* Sc12Ni6In(211) [Im-3, #204]: r2SCAN surface energy 1.46 J/m2